MS2 gives TiCu2Ir (space group Pmm2) a density of states N(E) averaged over approximately EF ± 0.2 eV of 0.522 states/eV per atom and an avg. Fermi velocity vF of 3.606 10⁵ m/s.

DFT-LDA predicts that Ba3STe2 (space group #164) has a cell volume per atom of 37.2 A^3/atom.